Computed values

Calculations on ordered Si₁.₅Ge₀.₅C (space group C2) with SevenNet-0 (machine-learned potential) yield a formation energy of 0.09 eV per atom.
Calculations on a P dopant on a S site (site 3 of 4) in ordered W₀.₅Mo₀.₅S₂ (space group R3m) (+1% (0001) epitaxial strain, dopant fraction 1/16) with PBE+D3(BJ) yield a lattice constant a of 3.185 Å, a lattice constant c of 35.16 Å, a mean distance from the doped site to its 3 nearest neighbours of 2.423 Å and a change in volume per atom of -2.033 %.
With DFT (LDA), we obtain for molybdenum phosphide(112̄0) surface (space group P6̄m2) (6.5 Å thick layer) (remark: doubtful: it includes the strain energy of another functional's geometry) a surface energy of 2.73 J/m².
With PET-OMAD-S (machine-learned potential), we obtain for a neutral Te interstitial in ordered CdTe₀.₅S₀.₅ (space group P4̄m2) (32-atom simulation cell, with respect to the elemental phases) a formation energy of 1.41 eV.
With DFT-PBE, we obtain for PtAu(112̄0) surface (space group P6̄m2) (9.7 Å thick layer) (remark: doubtful) a density of states within about 0.2 eV of the Fermi level of 0.639 states/eV per atom.
Calculations on neutral Cu at an interstitial site in sodium indate (space group R3̄m) (cell size N_atoms = 28) with DFT-PBEsol yield a largest shift of a host atom of 0.711 Å.
With DFT-PBEsol, we obtain for a neutral C interstitial in RuCuAl4 (space group P4/mmm) (24-atom cell) a largest shift of a host atom of 0.194 Å.
Calculations on BiVO4 (space group P4/nbm) with DFT-PBEsol yield a lattice constant a of 5.584 Å, a lattice constant c of 4.804 Å, a density of 7.183 g/cm³, a mean distance to the nearest neighbour of 1.854 Å and a mean distance from Bi to its 8 nearest neighbours of 2.443 Å. Measurements on BiVO4 (pucherite, Pbcn) find a density of 6.57 g/cm³.
With DFT (LDA), we obtain for ordered In₀.₅Ga₀.₅N(112̄0) surface (space group P3m1) (5.0 Å thick layer) an ionization energy of 5.56 eV.
With DFT-PBEsol, we obtain for AgAs₂(001) surface (space group Pnnm) (4.5 Å thick layer) a theoretical band gap of 0.00 eV.
Calculations on NbWSi₄ (space group P1̄) with PET-MAD-S 1.6 (machine-learned potential) yield a volume of 13.9 Å³ per atom.
Calculations on InBP₂ (space group P3m1) with PET-OMat-S (machine-learned potential) yield an elastic constant C44 of 45.19 GPa.
With DFT-PBEsol, we obtain for BVS₄ (space group I4̄) an electron effective mass of 0.73 electron masses.
With DFT (r2SCAN), we obtain for LiAgNb2N3F3 (space group C2) (remark: doubtful) a hole mass (harmonic mean over directions) of 1.196 m_e.
With MACE-MPA-0 (machine-learned potential), we obtain for Ti8CN3 (space group C222) a formation energy of -1.16 eV per atom.
Calculations on an isolated sheet of 1T-hafnium diselenide (space group P3̄m1) (5L) with HSE06@PBE yield an ionization energy of 5.89 eV.
Calculations on a neutral Mg vacancy in perovskite KMgF3 (space group Pm-3m) (40-atom cell) with PBE0 yield a theoretical gap between filled and empty levels of 0.000 eV, a net spin moment of the cell of 2 μB and a largest spin moment on one atom of 0.256 μB.
Calculations on AgCuIn6 (space group C2/m) with DFT (r2SCAN) yield a theoretical band gap of 0.00 eV.
With r2SCAN+D4, we obtain for ordered In₀.₇₅Ga₀.₂₅N(112̄0) surface (space group R3m) (8.6 Å thick layer) (remark: doubtful: it includes the strain energy of another functional's geometry) a surface energy of 1.62 J/m².
With PBE+D3(BJ), we obtain for an isolated sheet of I-copper tungsten sulfide (2L) an electron affinity of 4.16 eV.
Calculations on NiHg₂CdPb₂ (space group R3̄m) with MACE-MPA-0 (machine-learned potential) yield a volume of 25.8 Å³ per atom.
Calculations on an Au dopant on a Pt site (site 2 of 3) in Pt₃NiAl₆ (space group P3m1) (1 of 9 replaced) with MACE-MPA-0 (machine-learned potential) yield a substitution energy of 1.50 eV.
Calculations on In₂GaAsSb₂(010) surface (space group Imm2) (6.7 Å thick layer) with DFT-PBE yield a surface energy of 0.43 J/m².
With DFT-PBEsol, we obtain for a B dopant on a C site (site 4 of 6) in MoSiC₂ (space group P3m1) (1 of 24 replaced) a lattice constant a of 3.091 Å, a lattice constant c of 16.70 Å, a mean distance from the doped site to its 4 nearest neighbours of 2.098 Å and a change in volume per atom of 0.420 %.